DFT results

| Compound | Symmetry | System | Functional | Result |
|---|---|---|---|---|
| bixbyite lanthana | - | - | r2SCAN+rVV10 | net moment 0.00 μB per atom |
| intermetallic Mn2Pd6Cu | Immm | - | r2SCAN | bulk modulus 159 GPa |
| strontium bismuth oxide SrBi2O4 | C2/m | - | r2SCAN+rVV10 | energy of formation -1.90 eV per atom |
| Fe2Ge2NSr2 | C2/m | - | r2SCAN | bulk modulus 56 GPa |
| SrBi2 | Cmcm | (131) surface | r2SCAN+rVV10 | work function 3.74 eV |
| ZrMnGe | Pnma | - | r2SCAN | shear modulus 85 GPa; Young's modulus 207 GPa |
| (331) intermetallic NbRu2Be surface | Fm-3m | - | r2SCAN | work function 4.37 eV |
| Ta8Au | I4/mmm | (301) surface | r2SCAN | work function 4.70 eV |
| Zn2Sn2SbAs3 | C2 | neutral Zn vacancy | r2SCAN+rVV10 with the RPA's correction | energy of a vacancy of Zn with the RPA's correction 1.98 eV |
| ScWN3 | R3c | - | r2SCANh | calculated least direct gap 2.51 eV; calculated band gap with spin-orbit coupling 2.34 eV; density 7.82 g/cm³; energy above competing phases 60 meV/atom |
| Ge4S3Se | P-1 | - | r2SCAN+rVV10 | density 4.44 g/cm³; energy above competing phases 27 meV/atom; cohesive energy 3.78 eV/atom |
| intermetallic OsSn | P2_13 | - | the study of doping limits (r2SCAN, against HSE06's band edges) | n-type doping limit below the conduction-band bottom 1.13 eV; p-type doping limit above the valence-band top -1.11 eV |
| intermetallic Nb5Bi | Cmmm | - | r2SCAN | energy of formation 0.02 eV per atom |
| scandium platinum sulfide Sc7Pt2S2 | Imm2 | - | r2SCAN | density 5.89 g/cm³; energy above competing phases 33 meV/atom; cohesive energy 5.44 eV/atom; states at Fermi level 0.74 per eV per atom |
| CHf4O | P2_1/c | - | r2SCAN, at 300 K with vibrations | volume at 300 K with vibrations by r2SCAN 15.84 Å³ per atom |
| HfO32S8Te7 | P1 | - | HSE06 | volume 15.6 Å³ per atom |